{"compound": "AuLa₂Rh", "space_group": "R3̄m", "method": "r2SCAN", "average partial charge on lanthanum by Bader partitioning [e]": 1.43, "average partial charge on rhodium by Bader partitioning [e]": -1.63, "average partial charge on gold by Bader partitioning [e]": -1.22}